Compound & Symmetry & Theory & Softest optical mode frequency at q = 0 (negative if unstable) [cm⁻¹] \\
\hline
GaCuYMg & F$\bar{4}$3m & BEEF-vdW & 105.0 \\